First-principles data

At the r2SCAN level, Y2Rh3Ge in R-3m, #166 shows a modulus of elasticity in shear of 55 GPa and an elastic modulus of 147 GPa.